DFT results

- GaAlPAs in Pmm2, +1.5% biaxial strain in the (100) plane: DFT-PBEsol elastic strain energy 4.606 meV atom⁻¹, average in-plane stress (tensile positive) 2.423 GPa
- Pt2AgCu3 in P4/mmm: DFT-HSE06 lowest Γ-point phonon frequency excluding acoustic modes (imaginary reported as negative) 64.53 cm-1
- Cs$_2$Te$_5$ in C2/m, monoclinic: DFT-PBEsol elastic Debye temperature θ$_D$ 126.1 K
- AgAlGeO$_4$ in I$\bar{4}$, tetragonal: DFT-r2SCAN electron effective mass m* 0.53 m0
- ScInO$_3$ in Pmn2$_1$, orthorhombic, cell parameters taken from YScO$_3$: evGW@r2SCAN theoretical electronic band gap 3.6 eV
- Rb2NaCrI6 in P-3m1: r2SCAN0 net spin moment 0.3 μ_B/atom
- YHfNO2 in I212121: DFT-HSE06 a 5.618 Å, unit cell dimension b 5.741 Å, c 8.003 Å, mass density 8.064 g/cm³, average distance from each atom to its closest neighbor 2.127 Å, shortest Y–X distance (X in the first shell) 2.261 Å
- Ge$_8$H$_{24}$N$_6$NiO$_4$ in P$\bar{1}$, triclinic: LDA+U net spin moment 0.0 μ_B/atom
- Sr$_2$RuPbO$_6$ in P4/mmm, tetragonal: DFT-HSE06 highest spin moment of any atom 1.259 μ_B
- ScAgSe$_2$ in P$\bar{3}$m1, trigonal, +2.25% biaxial strain parallel to (10$\bar{1}$0), zero out-of-plane strain: DFT (LDA) theoretical lowest direct band-gap energy E$_{dir}$ 1.250 eV
- Ag2CuIn2 in I4/mmm: DFT-HSE06 theoretical electronic band gap 0.0 eV
- ThCr2Si2-type BaRh$_2$As$_2$, uniaxial strain ε = +2% along [001]: DFT-r2SCAN strain averaged over the two transverse directions -0.528 %
- ZrNbTi$_2$V$_2$Ru$_2$ in P$\bar{4}$m2, tetragonal: MS-PBEl net spin moment 0.0 μ_B/atom
- Zn2SbTi3O8 in R-3m, on the lattice of Zn2SbNi3O8: DFT-r2SCAN elastic modulus C$_{33}$ 402.3 GPa, elastic modulus C$_{44}$ 38.35 GPa, Hill-averaged Poisson ratio 0.415, isotropic aggregate V$_P$ 7.149 km/s, transverse sound velocity v$_t$ of the polycrystalline aggregate 2.730 km/s, elastic Debye temperature θ$_D$ 418.9 K
- Se in Pm$\bar{3}$m, cubic, at a pressure of 1.5 GPa: PET-OMat-S (machine-learned potential) polycrystalline shear modulus in the Voigt-Reuss-Hill approximation 3.13 GPa, Young's modulus (Voigt–Reuss–Hill average) 9.24 GPa, elastic modulus C$_{11}$ 65.48 GPa, elastic modulus C$_{12}$ 60.31 GPa, elastic modulus C$_{44}$ 3.56 GPa, Hill-averaged Poisson ratio 0.475 [experimental value: Se (amorphous) at ambient pressure: Young's modulus 10 GPa, Poisson's ratio 0.331 (298 K); Se (trigonal gray, P3121) at ambient pressure: shear modulus 6.6 GPa (polycrystal)]
- RbMnC3N3 in Fm-3m, on the lattice of CsMnC3N3: MN15-L net spin moment 0.1 μ_B/atom